| formula | case | functional | Si–Se nearest-neighbour bond length for charge +2 [Å] | off-center distance of the Si dopant, charge state +2 [Å] |
|---|---|---|---|---|
| orthorhombic GeSe | Si on the Se site | hybrid DFT (HSE06) | 2.38 | 1.12 |